Computed values

Within mBJ, ordered AlAs0.125P0.125Sb0.75 [Amm2] is found to have a theoretical band gap of 1.36 eV.